When Ga substituting for Si (site 2 of 2) in CaZrMn4Si4 in P4/mmm (1 in 16) is calculated with GGA-PBEsol, the lattice constant a is 3.781 Å, the lattice constant c is 10.35 Å, the mean distance from the doped site to its 5 nearest neighbours is 2.442 Å and the change in volume per atom is 0.616 %.

When Ni_Ru in Ru2B3 (ruthenium boride) in P6_3/mmc (on 1 of 16 sublattice sites) is calculated with HSE06 hybrid DFT, the substitution energy is 1.92 eV.

When the (10-10) surface of ScZr3Ru4 in R-3m (3.9 Å film) is calculated with vdW-DF-C09, the density of states within about 0.2 eV of the Fermi level is 1.041 states/eV per atom.

We ran r2SCAN meta-GGA on CsRbCa2Bi2 in P4mm and found that its shear modulus (Hill average) is 8.69 GPa, its Young's modulus (Hill average) is 22.29 GPa, its elastic constant C11 is 36.05 GPa, its elastic constant C12 is 4.83 GPa, its elastic constant C13 is 11.58 GPa and its elastic constant C33 is 26.21 GPa.

When Ag8As (silver arsenide) in I4/mmm is calculated with TASK, the density of states within about 0.2 eV of the Fermi level is 0.255 states/eV per atom.

When P substituting for O (site 2 of 4) in UI2O8 in P21/c (1 in 32) is calculated with SevenNet-l3i5+D3(BJ) (machine-learned potential), the substitution energy is 4.90 eV.

We ran GGA-PBEsol on the (10-10) surface of URhIn in P-62m (6.2 Å film) and found that its work function is 3.21 eV.

When SrRuPF in P4/nmm is calculated with r2SCAN meta-GGA, the lattice constant a is 4.030 Å, the lattice constant c is 8.607 Å, the density is 5.669 g/cm³, the mean distance to the nearest neighbour is 2.395 Å and the shortest distance between two atoms is 2.326 Å.

When SrIrSi in P213 is calculated with GGA-PBEsol, the volume is 22.3 Å³ per atom.

When W3FeS4 (tungsten iron sulfide) in P-1 is calculated with MACE-MPA-0 (machine-learned potential), the formation energy is -0.34 eV per atom.

When a (001)-oriented surface of intermetallic YIr4Ga6 in I-42m (t_film = 9.2 Å) is calculated with DFT-LDA, the work function is 4.71 eV.

We ran r2SCAN+rVV10 on neutral Va_Rb in Rb2TaSCl5 in I4mm (36-site supercell) and found that its calculated widest gap near the Fermi level is 2.451 eV and its calculated gap between filled and empty levels is 0.000 eV.